Computed values

crystal & space group & system & theory & remark & result & experimental value \\
\hline
Sn2TaSe4Te2 & C2/m & biaxially strained by +1% in the (001) plane, cell otherwise fixed & r²SCAN+D3(BJ) & - & near-Fermi-level density of states (DOS, window half-width ≈ 0.2 eV) 0.317 states/eV per atom & - \\
ordered AlP0.5As0.5 & P3m1 & +1.2% (0001) biaxial strain & r²SCAN & without LO-TO splitting & top zone-centre optical mode 414 1/cm & - \\
InSbO3 & R3m & - & AM05 & - & reciprocal of the direction-averaged inverse hole effective mass 1.915 m_0 & - \\
molybdenum hemicarbide (Mo2C) & P-3m1 & - & GGA-PBEsol & - & lowest optical phonon frequency at Γ (imaginary shown as negative) 199.7 1/cm & - \\
ordered Mg0.5Cd0.5O & R-3m & -1% (0001) biaxial strain & MS2 & - & volume 11.0 Å^3/atom & - \\
FrRbAg2Te2 & P-3m1 & at 3 GPa & HISS & without LO-TO splitting & top zone-centre optical mode 154 1/cm & - \\
InGa2P2As & I-4m2 & at 1 GPa & r²SCAN & without LO-TO splitting & top zone-centre optical mode 361 1/cm & - \\
ordered PtS0.75Se1.25 & P3m1 & +1% (0001) biaxial strain & r²SCAN+D3(BJ) & - & volume 20.0 Å^3/atom & - \\
Al5N2Sb2P & Cm & - & MACE-MPA-0 (machine-learned potential) & doubtful: it relaxed to a cell whose proportions differ from the given one's by over 8% & K_0 93 GPa & - \\
ScZrZn2 & P4/mmm & - & SevenNet-0 (machine-learned potential) & - & lowest optical phonon frequency at Γ (imaginary shown as negative) 101.1 1/cm & - \\
rhombohedral FeF3 & R-3c & - & r²SCAN & not the ground state; doubtful: two programs disagree under PBEsol & theoretical electronic band gap 1.50 eV & - \\
Zr2TaSe4Te2 & P3m1 & - & HSE06+D3(BJ) & - & formation energy per atom -1.13 eV per atom & - \\
SnGeSi & P-3m1 & biaxially strained by +4.5% in the (0001) plane, cell otherwise fixed & PET-OMAD-S (machine-learned potential) & - & strain energy per atom 40.42 meV atom⁻¹; mean in-plane normal stress in the tension-positive convention 5.118 GPa & - \\
Ni2Sn & P4/nmm & - & vdW-DF-cx & - & near-Fermi-level density of states (DOS, window half-width ≈ 0.2 eV) 0.553 states/eV per atom & - \\
LiNbO3-type zinc metatitanate & - & -0.8% [1-100] uniaxial strain & rigid-ion Morse (force field) & - & strain energy per atom 0.584 meV atom⁻¹; uniaxial normal stress (compression negative) -2.324 GPa & - \\
HfTiVN3 & P3m1 & +0.8% (0001) biaxial strain & GGA-PBEsol & - & near-Fermi-level density of states (DOS, window half-width ≈ 0.2 eV) 0.505 states/eV per atom; strain energy per atom 1.843 meV atom⁻¹; mean in-plane normal stress in the tension-positive convention 3.632 GPa & - \\
In2CO & R-3m & - & optB86b-vdW & - & near-Fermi-level density of states (DOS, window half-width ≈ 0.2 eV) 0.145 states/eV per atom & - \\
MnIr5 & Cmmm & - & r²SCAN & without LO-TO splitting & top zone-centre optical mode 235 1/cm & - \\
ordered In0.5Ga0.5S0.5Te0.25Se0.25 & Pm & - & r²SCAN & doubtful: it relaxed to a cell whose proportions differ from the given one's by over 8% & formation energy per atom -0.58 eV per atom & - \\
CoNiW2As4 & P-3m1 & fixed CoNiW2P4 cell & GGA-PBEsol & without LO-TO splitting & top zone-centre optical mode 352 1/cm & - \\
CaY2SnO6 & R3 & - & GGA-PBEsol & - & theoretical direct band gap 3.770 eV & - \\
Nb2MoRh & Fm-3m & - & GGA-PBEsol & - & c44 84.81 GPa; directionally averaged bare plasma frequency 5.427 eV; directionally averaged resistivity–mean free path product 7.389 10⁻¹⁶ Ω m²; VRH Poisson's ratio 0.341; longitudinal wave velocity of the polycrystalline aggregate 5.895 km/s; polycrystalline shear wave velocity 2.893 km/s & - \\
MoAu & Pmmn & - & r²SCAN & - & formation energy per atom 0.21 eV per atom & - \\
CuGaSn & F-43m & on the lattice of NiGaSn & r²SCAN & - & near-Fermi-level density of states (DOS, window half-width ≈ 0.2 eV) 0.296 states/eV per atom; Fermi-surface average of v_F 11.87 10⁵ m/s & - \\
PbTe & P21/m & at 1.5 GPa & M06-SX & - & theoretical electronic band gap 1.20 eV & PbTe (Fm-3m) at ambient pressure: band gap 0.31 eV (direct) \\
Cu2CdSiSTe2Se & Cm & - & HSE06 & - & theoretical direct band gap 1.272 eV & - \\
Pt7Zn & Fm-3m & - & rev-vdW-DF2 & - & volume 15.2 Å^3/atom & - \\
PdCuAsSe & P4/nmm & - & LDA & - & formation energy per atom -0.02 eV per atom & - \\
NaAg3Cl2I2 & C2 & - & HSE06 & doubtful: it includes the strain energy of another functional's geometry & formation energy per atom -0.80 eV per atom & - \\
Ta2W4Mo & R-3m & - & r²SCAN & - & formation energy per atom -0.13 eV per atom & - \\
ZrSn2Se6 & P-3m1 & - & LDA & doubtful: the gap is so narrow that the bands may be inverted & reciprocal of the direction-averaged inverse hole effective mass 0.262 m_0 & - \\
ordered TiSnTe1.5S0.5Se2 & P1 & [010]–[001] shear strain: +1.2% & HSE06 & - & theoretical direct band gap 1.092 eV; strain energy per atom 0.140 meV atom⁻¹; τ 0.112 GPa & - \\